Calculated properties

* Cr6AlGe in Pm-3: MACE-MPA-0 (machine-learned potential) isotropic aggregate V_P 7.178 km/s, polycrystalline shear wave velocity 4.151 km/s, θ_D^el 597.3 K
* Ag2CuC3N3S3 in Cm: HSE average Cu nearest-neighbor distance 1.938 Å, average Ag nearest-neighbor distance 2.219 Å
* FeMn4Ni4 in I4/mmm: PBEsol+DMFT (remark: not the ground state) calculated E_gap 0.0 eV
* Zn2Pt3V in P4/mmm: r²SCAN average volume per atom 14 Å³ per atom
* Ta2Nb2TiN5 in P3m1, on the lattice of TiNb2Mo2N5: r²SCAN near-Fermi-level density of states (DOS, window half-width ≈ 0.2 eV) 0.257 states/eV per atom
* VWTaRu in F-43m: GGA-PBEsol (remark: without LO-TO splitting) highest phonon wavenumber at q = 0 (without LO–TO splitting) 225 cm-1
* AgCo2La in P4/mmm: MACE-MPA-0 (machine-learned potential) lowest optical-branch frequency at the BZ center (negative for an imaginary mode) 71.85 cm-1
* YMn2GeSi in I4mm: r²SCAN near-Fermi-level density of states (DOS, window half-width ≈ 0.2 eV) 0.578 states/eV per atom, spin polarization near the Fermi level -18.28 %, largest atomic spin magnetic moment 2.627 μB
* Ru3CuNi2Pt2 in Fmmm, -2% biaxial strain in the (001) plane: HSE near-Fermi-level density of states (DOS, window half-width ≈ 0.2 eV) 0.673 states/eV per atom, strain energy per atom 12.69 meV per atom, mean in-plane stress σ_∥ (positive = tensile) -8.416 GPa
* SrIn2SnO6 in R3: SevenNet-l3i5 (machine-learned potential) compression modulus 127 GPa
* K2RbP in Fm-3m: GGA-PBEsol (remark: doubtful) mean clamped-ion dielectric constant 6.502, zero-frequency electronic refractive index (directional average) 2.550
* PbSc2 in P63/mmc, on the lattice of Sc2Sn: GGA-PBEsol (remark: without LO-TO splitting) highest phonon wavenumber at q = 0 (without LO–TO splitting) 236 cm-1
* VNbO5 in Ama2: GGA-PBEsol average Nb nearest-neighbor distance 1.705 Å
* FeVF6 in R-3, +1% biaxial strain in the (0001) plane: HSE12 largest atomic spin magnetic moment 4.326 μB, strain energy per atom 0.273 meV per atom, mean in-plane stress σ_∥ (positive = tensile) 0.364 GPa
* SiSb2Se4 in R-3m: rev-vdW-DF2 lowest optical-branch frequency at the BZ center (negative for an imaginary mode) 24.20 cm-1
* matlockite PbFCl: r²SCAN lowest optical-branch frequency at the BZ center (negative for an imaginary mode) 42.84 cm-1
* PdNi2Ti3Ge3 in Amm2: HSEsol average volume per atom 14 Å³ per atom
* HfZnN2 in R-3m: SevenNet-l3i5 (machine-learned potential) lowest optical-branch frequency at the BZ center (negative for an imaginary mode) -79.87 cm-1
* Al3Ir2Fe in P4/mmm: MS2 magnetic moment 0.0 μB/atom
* Hg2Pb2Se3Te in R3m: PET-OMAD-S (machine-learned potential) (remark: without LO-TO splitting) highest phonon wavenumber at q = 0 (without LO–TO splitting) 169 cm-1
* FeN4 in P-1, -3% biaxial strain in the (001) plane: PET-OMat-S (machine-learned potential) lowest optical-branch frequency at the BZ center (negative for an imaginary mode) 367.4 cm-1
* ZnCa4 in I4/mmm: GGA-PBEsol near-Fermi-level density of states (DOS, window half-width ≈ 0.4 eV) 1.011 states/eV per atom
* NiSnF6 in R-3, at 5 GPa: PBEsol+DMFT maximum long-time d-shell magnetic moment in the paramagnetic phase 1.926 μB, max. d-shell μ_inst 1.945 μB
* Sc2CuO in R3m: r²SCAN+rVV10 near-Fermi-level density of states (DOS, window half-width ≈ 0.2 eV) 0.667 states/eV per atom, ⟨v_F⟩ 2.343 10⁵ m/s